Formula  Theory  Remark  Refractive index at 633 nm
amorphous SnO₂–In₂O₃ (78 mol% SnO₂, 22 mol% In₂O₃)  r2SCAN with HSE06's shift  a learned potential made the glass  2.093
amorphous Ga₂O₃–In₂O₃–SnO₂ (82.1 mol% Ga₂O₃, 6.6 mol% In₂O₃, 11.3 mol% SnO₂)  r2SCAN with HSE06's shift  a learned potential made the glass  1.924